rev-vdW-DF2 predicts that trigonal TiSnNbS6 (P-31c) has an E_form of -0.99 eV/atom.

r2SCAN predicts that monoclinic Co2InBi2 (P21/m) (remark: doubtful: it includes the strain energy of another functional's geometry) has an E_form of 0.32 eV/atom.

r2SCAN gives orthorhombic Cd3Mg2S4Se (Imm2) an E_form of -1.05 eV/atom.

r2SCAN gives rhombohedral Fe3Pb2 (R-3m) (remark: doubtful: it includes the strain energy of another functional's geometry) an E_form of 0.30 eV/atom.